First-principles data

| Crystal | Space group | System | Functional | Remark | Result |
|---|---|---|---|---|---|
| tantalum nitride | #187 | vacancy-mediated migration of Ir, replacing tantalum, with a tantalum-site vacancy as its partner | r²SCAN | not checked against measurements; may not be converged with the cell's size | vacancy–solute binding energy, positive for attraction 1.86 eV |
| β-Si$_{3}$N$_{4}$(0001) surface bearing 6.0 OH and 6.0 NH per nm², with 5.3 HF per nm² adsorbed | - | 1.50 nm² supercell | r2SCAN+rVV10 | a rebuilt layer, which a real surface needn't reach; the starting surface has a lower form | E$_{VBM}$ − E$_{vac}$ for the upper half of the slab -5.67 eV; E$_{CBM}$ − E$_{vac}$ for the slab's top half -1.01 eV |
| hexagonal lanthana | #164 | $\mathrm{Ge_{La}}$–$\mathrm{Y_{La}}$, charge 0, spin 1/2, about Cs symmetry, nucleus: La with 7 O at 2.38 to 2.72 Å, 3.91 Å from the atom with the most spin, mean of 2 alike | HSE06 | this charge is never the stable one; the isotropic part lacks core polarization | eigenvalue of the ¹³⁹La hyperfine interaction tensor with the smallest absolute value 6.80 MHz; middle eigenvalue of the ¹³⁹La hyperfine interaction tensor (ordered by absolute value) 6.98 MHz; largest-magnitude principal value of the ¹³⁹La hyperfine tensor 10.2 MHz |
| bare MgO (100) substrate | - | surface Mg atom (bonded to 5 O, and to O of the adsorbate; 0.1 Å above the adsorbate-free surface's top heavy atom; one of 4 alike) beside intact adsorbed Ti(OiPr)4, areal coverage of 0.57 per square nanometer | PBEsol ΔSCF on r2SCAN+rVV10 geometries | its lab check passed, but had no case like this | Mg 2p3/2 CLS relative to the substrate component 0.59 eV |
| h-boron nitride | #194 | $\mathrm{C_{B}}$–$\mathrm{V_{B}}$, at the measured lattice, charge -1, spin 1/2, about Cs symmetry, nucleus: B with 3 N at 1.40 to 1.49 Å, 3.75 Å from the atom with the most spin | DD-PBE0 on HSE06 geometries | - | ¹¹B Fermi contact term A$_{iso}$ 9.72 MHz; ¹¹B anisotropic hyperfine constant b (A∥ = a + 2b) 5.08 MHz; nuclear quadrupole coupling constant of ¹¹B 3.45 MHz; Voronoi spin population of the atom 0.011 electrons |
| wurtzite gallium nitride | #186 | $\mathrm{Nb_{Ga}}$, charge 0, spin 1, about C3v symmetry, nucleus: N with 4 Ga at 1.94 to 1.95 Å, 4.44 Å from the atom with the most spin, mean of 6 alike | DD-PBE0 on HSE06 geometries | - | isotropic hyperfine parameter A$_{iso}$ of ¹⁴N 0.83 MHz; ¹⁴N anisotropic hyperfine constant b (A∥ = a + 2b) 0.10 MHz; ¹⁴N nuclear quadrupole coupling constant -0.10 MHz; Voronoi spin population of the atom 0.003 electrons |
| additional Au atom in organosilicate glass (SiCOH) with a 25% fraction of CH$_{2}$ bridging groups | - | in charge state +3, E$_{F}$ = (E$_{VBM}$ + E$_{CBM}$)/2, averaged over the most favourable site per cell | r²SCAN | not checked against measurements; the glass is a bond-switching model | solution energy relative to bulk Au 9.95 eV; solution energy relative to an isolated Au atom 6.52 eV |
| ScBr$_{3}$···SiF$_{2}$ reactant complex on the gas-phase insertion pathway to Sc(SiBrF$_{2}$)Br$_{2}$ | - | multiplicity: singlet | PBE0-D3(BJ)//ωB97X-D3(BJ) | not checked against measurements | H$_{rel}$ (298 K, separated reactants as zero) -113.1 kJ mol⁻¹ |
| Si | Fd-3m | interstitial O at the Frank partial of vacancy type, Burgers vector 1/3⟨111⟩, line along ⟨110⟩, fault plane (111), core structure: 5/7 ring, with every atom fourfold, one defect per 15.4 Å of line | HSE06 on r2SCAN geometries | the same calculation in r2SCAN missed its lab check | defect–dislocation interaction energy at defect charge q = 0, with attraction counted as positive 1.43 eV |
| SiH2I2 adsorbed on Co/Si-terminated CoSi(100) precovered with 0.6 iPr-dad per nm² | - | 1.56 nm² cell, iPr-dad: 1,4-diisopropyl-1,4-diazabutadiene | rev-vdW-DF2 | this method missed its lab check on clean surfaces; an adsorbed state may be short-lived; it may split as it lands | adsorption energy (negative values indicate binding) -2.60 eV |
| Hf segregated at the Σ9 (221)[1$\bar{1}$0] symmetric tilt grain boundary in bcc Mo | - | solute at the Mo site with the most free volume, 1 atom per 0.89 nm² | r²SCAN | this method missed its lab check | segregation energy relative to a substitutional site in bulk Mo (negative = favorable segregation) -1.23 eV |
| OH-terminated monoclinic HfO$_{2}$(001) (7.6 bridging OH nm⁻²) | - | band of the bend of OH bonded to two Hf (the 3rd highest in wavenumber of 4 such; 4 modes per cell) at the reacting site after the step O-H* + HfCl4 → O-HfCl3* + HCl, 1.1 nm² surface cell | rev-vdW-DF2 | not checked against measurements; the product may have lower forms | IR intensity per cell with the field normal to the surface 21 km/mol |
| ligand-exchange equilibrium [MoO$_{2}$(C$_{6}$H$_{5}$O$_{2}$)$_{2}$] + C$_{6}$H$_{6}$O$_{2}$ ⇌ [MoO(C$_{6}$H$_{4}$O$_{2}$)(C$_{6}$H$_{5}$O$_{2}$)$_{2}$] + H$_{2}$O in water | - | ligand, in any protonation state: catecholate | LC-ωPBE-D3(BJ)/SMD//B3LYP-D4 with no outer waters | not checked against measurements, and ωB97M-V/SMD's mean absolute error on binding constants is 9.3 log units | base-10 logarithm of the equilibrium constant at 25 °C -3.7 |
| aqueous cleavage of the Si-O bond of Si(CH3)(OH)2-OSiH3 (a cluster model of a low-k organosilicate) by H2O2 (keeping its O-O bond) | - | with 3 extra explicit water molecules and 1 M etchant, via an associative route other than the lowest route identified | ωB97M-V/C-PCM//B3LYP-D4 | this method missed its lab check | Gibbs free energy barrier at 25 °C (largest rise from the reactants or any preceding minimum) 108.9 kJ mol⁻¹ |
| reaction Al(Me-amd)(C2H5)* → Al(Me-amd)* + C2H5* on Al-terminated Ni2Al3(10-11) | - | Me-amd: N,N'-dimethylacetamidinate | RPBE//rev-vdW-DF2 | this method puts whole depositions too far uphill | surface reaction energy ΔE, each adsorbate in its own cell 0.42 eV |
| near-interface hydrogen interstitial in a-HfO$_{2}$/ML-MoS$_{2}$ | - | 0.4 Å on the monolayer MoS$_{2}$ side of interface 2, bonded to 1 oxygen at charge +1 but to 1 sulfur at charge -1 | r2SCAN+rVV10 | one site in one model; shallow levels aren't counted | energetically favored charge state across the whole bandgap of monolayer (ML) MoS$_{2}$ 1 e |
| H adatom on Rh(111) with 1.9 MeCp per nm² preadsorbed | - | supercell area of 1.57 nm² | optB88-vdW//rev-vdW-DF2 | the same calculation in rev-vdW-DF2 missed its lab check on clean surfaces; the clean surface's cell may differ in width | adsorption energy relative to that on the clean surface (positive = destabilized) 0.03 eV |
| protolytic elimination of CH$_{4}$ from Sn(CH$_{3}$)$_{2}$I$_{2}$ + HI to form Sn(CH$_{3}$)I$_{3}$ in the gas phase | - | - | ωB97X-D3(BJ) | - | entropy change of the reaction at 298 K and 1 bar -19.3 J/(mol K); zero-point vibrational energy contribution to the heat of reaction 9.7 kJ mol⁻¹ |
| Al$_{2}$O$_{3}$/4H-SiC(0001) | - | Al atom (bonded to 1 H at 1.52 Å and 3 O at 1.74 to 1.80 Å; bonded to the added H; 2.4 Å into the amorphous Al2O3 from the interface at the Si face (0001) of 4H-SiC) at interstitial H (charge -1; 2.9 Å into the amorphous Al2O3 from the interface at the Si face (0001) of 4H-SiC) in a stack | r2SCAN ΔSCF on HSE06 geometries | atoms' shifts narrowly missed their lab check; one small model of the interface; includes a wider rearrangement of the stack; the frozen core made Al's shifts 12% off in test molecules | Al 2p chemical shift relative to the same atom in the absence of the defect -1.58 eV |
| adsorbate-free Ru (0001) facet | - | C atom (bonded to H and 2 C, and to Ru of the surface; one of 4 alike) of intact adsorbed (benzene)(1,3-cyclohexadiene)ruthenium, areal coverage of 0.99 per square nanometer | r2SCAN ΔSCF on r2SCAN+rVV10 geometries | its lab check passed, but had no case like this; partly dissociated, with a bond stretched by over 18% | BE(C 1s) relative to the Fermi edge with single-line experimental calibration 283.92 eV |
| wurtzite AlN | P63mc | Y on Al's site next to Zr on Al's site, charge -1, spin 1, about Cs symmetry, nucleus: Y with 5 N at 2.18 to 2.87 Å, part of the defect, 2.89 Å from the atom with the most spin | HSE06 | sensitive to the k-mesh | Voronoi spin population of the atom 0.336 electrons; atomic s spin population ρ$_{s}$ (PAW sphere) 0.007 electrons; site-projected net spin of p character (PAW sphere) 0.082 electrons; d contribution to the site's PAW-sphere spin magnetisation 0.257 electrons; f-orbital spin population in the atom's PAW sphere 0.012 electrons |
| m-zirconium dioxide | - | $\mathrm{La_{Zr}}$–$\mathrm{V_{O}}$, charge -2, spin 1/2, on the O site with 3 Zr at a mean 2.09 Å, about C1 symmetry, nucleus: O with 4 Zr at 2.11 to 2.46 Å, 2.46 Å from the atom with the most spin | r2SCAN on HSE06 geometries | in a test radical the isotropic part was over 25% off the all-electron value | ¹⁷O isotropic hyperfine coupling constant -7.16 MHz; uniaxial hyperfine constant b of the oxygen-17 nucleus (A∥ = a + 2b) -1.08 MHz |
| a single Ti adatom on Au(111) under 1.5% of biaxial compression | - | - | r2SCAN+rVV10 | this method missed its lab check on metal adatoms; one such structure, met by chance | E$_{ad}$ from the free atom, after surface incorporation or rearrangement -4.693 eV |
| bulk Al2O3 | R-3c | etch reaction 1/2 Al2O3(s) + 3 HCl(g) + PEt3(g) → AlCl3(PEt3)(g) + 1.5 H2O(g) | HSE06-D3(BJ)//r2SCAN+rVV10 | only r2SCAN+rVV10 has a lab check's verdict | overall reaction energy per removed atom -0.29 eV |
| Mo substituting for Cu at the (211) twin boundary in θ-CuAl2 | - | one solute atom per 0.74 nm² | r²SCAN | not checked against measurements; may depend strongly on the coverage | Rice-Wang change in work of separation per solute atom, solute left in its as-cleaved position (negative if embrittling) 0.12 eV; change in work of separation per area, solute retained at the site exposed by cleavage 0.03 J/m2; segregation energy at the free surface without solute redistribution after cleavage, zero at a substitutional site in bulk CuAl$_{2}$ (negative = segregates) -0.67 eV |
| 4H-silicon carbide | - | $\mathrm{O_{C}}$–$\mathrm{Ti_{Si}}$, lowest-energy configuration for each charge state | HSE06 | the spin is unsure; not checked against measurements | relaxation volume ΔV$_{rel}$ of the 0 charge state 5.8 Å3; formation energy sensitivity to equibiaxial tensile strain in the (001) plane for the defect with charge 0, ∂E$_{form}$/∂ε -101 meV/%; strain derivative of the defect formation energy for uniaxial stress along [100] (tensile strain positive), charge state 0, minimum over defect orientations -66 meV/%; highest slope of formation energy vs. tensile strain among defect orientations, uniaxial stress along [100], charge 0 11 meV/% |
| Zn$_{2}$SnO$_{4}$ (P$_{4122}$) doped with 1.5×10^21 cm^-3 Sb on Sn sites (12.5% substitution) | - | regularly spaced neutral dopants, constrained to the pristine r2SCAN cell, no SO coupling | r²SCAN | the same calculation in HSE06 missed its lab check | conduction-electron optical mass m$_{opt}$ 0.471 m_e; bare plasma energy 2.13 eV |
| amorphous indium zinc oxide with an atomic In:Zn ratio of 5:1 | - | O atom (bonded to 3 In and 1 Zn; 3.12 Å from the defect) at an O vacancy (charge 0; the missing O was bonded to 4 In; nearest metals In at 1.9 Å, In at 2.3 Å, In at 2.5 Å, In at 2.7 Å and Zn at 3.1 Å) | HSE06 on r2SCAN geometries | such values missed their lab check; a learned potential made the glass; it may ionize in a larger cell | C_Q(¹⁷O) 3.88 MHz |
| amorphous In-Ga oxide (In:Ga = 1:2) | - | Ga atom (bonded to 4 O; 2.69 Å from the defect) at interstitial H (charge -1; as H on metal; nearest metals Ga at 1.6 Å, In at 2.5 Å, Ga at 2.7 Å, Ga at 2.8 Å and In at 3.5 Å) | r²SCAN | not checked against measurements; a learned potential made the glass; usually not the lowest form at this charge; includes a lasting rearrangement of the glass; without the cell's charged background, about 0.2 eV higher per unit of positive charge; with the core hole its sign may differ | ΔE$_{B}$(Ga 1s, initial state) with respect to the pristine-film Ga average -0.08 eV; initial-state Ga 1s core-level binding energy shift relative to the same atom in the defect-free structure 0.21 eV |
| Ge4Se3S | P-1 | Au on Ge's site, an ordered alloy, on the 2i site with 1 S + 2 Se neighbours at a mean 2.53 Å | HSE06 | spin-orbit coupling matters here, and is left out; may be too deep; less sure for a partly filled d or f shell | (0/-1) level relative to the valence band maximum 0.17 eV; (0/-1) level's depth below the conduction band minimum 1.29 eV |
| Hf_i in amorphous Ru$_{46}$W$_{28}$N$_{26}$ | - | largest interstitial voids as initial sites, relaxed, arithmetic mean over sites | r²SCAN | a learned potential made the glass | Hf Bader charge at the local minimum 1.96 e; volume of the Bader basin of Hf at its resting site 11.6 Å3; magnetic moment of Hf at its equilibrium site 0 Bohr magnetons; nearest-neighbor distance of Hf in the relaxed structure 2.16 Å |
| Ga vacancy with added H near the interface of amorphous Al$_{2}$O$_{3}$ on amorphous InGaZnO$_{4}$ | - | in the amorphous InGaZnO$_{4}$, 2.2 Å away from interface 1 | r²SCAN | one site in one model; the glass itself may hold the carrier; the passivant doesn't stay bonded at the defect; includes a wider rearrangement of the stack; an unsure charge correction; the same calculation in HSE06 missed its lab check | +4/+2 trap level above the valence band edge of amorphous InGaZnO$_{4}$ 0.08 eV |